Crystal	Symmetry	Case	Theory	Remark	Result
rhombohedral barium titanium oxide	-	Lu replacing Ba, sublattice concentration 1/9	HSE06	-	substitution energy E<sub>sub</sub> 0.27 eV
4H-stannic sulfide	-	Au replacing Sn, sublattice concentration 1/18	HSE06	doubtful: it includes the strain energy of another functional's geometry	substitution energy E<sub>sub</sub> 2.50 eV
Sc4As3S	Cmmm	neutral S vacancy, 32-atom cell, from the pure elements	r²SCAN+SOC	doubtful: it includes the strain energy of another functional's geometry	defect formation energy 4.83 eV
Cr2Co3Ni3S8	F222	-	r²SCAN	doubtful	calculated density 4.199 g/cm^3; average nearest-neighbor distance ⟨d<sub>NN</sub>⟩ 2.198 Å; cell length a 10.37 Å; b lattice parameter 10.42 Å; lattice parameter c 10.44 Å; average bond length from Ni to its 4 closest atoms 2.220 Å